Compound  Space group  Method  Magnetic moment [μB/atom]  lab value
tetragonal SRO  I4/mcm  DFT (PBEsol)  0.3  SrRuO3 (orthorhombic perovskite, Pnma): saturation moment per atom = 0.28 μB
MnCu$_{2}$F$_{4}$  P4$_{1}$22  r2SCAN meta-GGA  0.0  -